First-principles data

Within DFT-PBEsol, trigonal ordered MnSe₀.₅Te₀.₅ [P3m1, trigonal] (remark: not the ground state) is found to have a transverse speed of sound in a polycrystal of 1.490 km/s and an elastic Debye temperature of 166.2 K.

Mn4FePtNi4 [P4mm] was studied in DFT-r2SCAN, where its transverse speed of sound in a polycrystal equals 2.911 km/s and its elastic Debye temperature equals 415.0 K.

tetragonal ZnMnSi [P4/nmm, tetragonal] was studied in DFT-r2SCAN (remark: not the ground state), where its transverse speed of sound in a polycrystal equals 3.197 km/s and its elastic Debye temperature equals 442.8 K.

hexagonal Zr₆IrBiSb [P-62m, hexagonal] was studied in PET-OMat-S (machine-learned potential), where its transverse speed of sound in a polycrystal equals 2.347 km/s and its elastic Debye temperature equals 276.9 K.

Within SevenNet-0 (machine-learned potential), monoclinic SrMg₂Ti₂O₇ [Cm, monoclinic] (Cm ordered phase, 50% dissimilar pairs) is found to have a transverse speed of sound in a polycrystal of 3.877 km/s and an elastic Debye temperature of 568.9 K.

tetragonal Zr₄PtIn₂Ga [I4mm, tetragonal] was studied in PET-MAD-S 1.6 (machine-learned potential), where its transverse speed of sound in a polycrystal equals 2.003 km/s and its elastic Debye temperature equals 245.6 K.

orthorhombic ordered CdSe₀.₁₂₅Te₀.₈₇₅ [Pmm2, orthorhombic] was studied in DFT-r2SCAN, where its transverse speed of sound in a polycrystal equals 1.586 km/s and its elastic Debye temperature equals 163.1 K.

Within DFT-r2SCAN, tetragonal Fe₃Ir₄Si [I4/mmm, tetragonal] (remark: not the ground state; doubtful: it relaxed to a cell whose proportions differ from the given one's by over 8%) is found to have a transverse speed of sound in a polycrystal of 2.470 km/s and an elastic Debye temperature of 347.4 K.